Calculated properties

Pd2ZnIn in Fm-3m, no. 225; r2SCAN+D3(BJ); volume: 15.5 Å³/atom
ScTi2Ga4 in I4/mmm, no. 139; PET-OMat-S (machine-learned potential); volume: 17.1 Å³/atom
LaAgS2O8 in P-3m1, no. 164; WC; volume: 14.8 Å³/atom
ScInSnF6 in P3, no. 143; rVV10; volume: 17.1 Å³/atom
Ni5Pd3Cu4Sn4 in Pmmm, no. 47; HSE; volume: 14.0 Å³/atom
RhPt2Al4 in C2/m, no. 12; GGA-PBEsol; volume: 15.0 Å³/atom
TaAs in P63/mmc; GGA-PBEsol; volume: 16.9 Å³/atom
PbSnS2 in P4/mmm, no. 123; SevenNet-0 (machine-learned potential); volume: 26.0 Å³/atom
Cu8In in I4/mmm, no. 139; HSE; volume: 13.0 Å³/atom
Tl2MnBrCl5 in I4mm; GGA-PBEsol; volume: 25.0 Å³/atom
2H-SnS2 in P-3m1; HSE06+D3; volume: 23.4 Å³/atom
RhPtGe in F-43m, no. 216; PET-OMat-S (machine-learned potential); volume: 16.3 Å³/atom
In4Al2P3Sb2As in R3, no. 146; r²SCAN; volume: 27.1 Å³/atom
ZrPd6Sb in P4/mmm; HSEsol; volume: 15.6 Å³/atom
Y3MnAl3Si2 in P-62m, no. 189; MS2; volume: 19.1 Å³/atom
Fe2Ge8As3P5 in P1, no. 1; GGA-PBEsol; volume: 17.9 Å³/atom